Calculated properties

Calculations on Ti4Fe6CoAl in P-3m1 with DFT-r2SCAN yield a shear modulus of 82 GPa and a Young's modulus of elasticity of 205 GPa.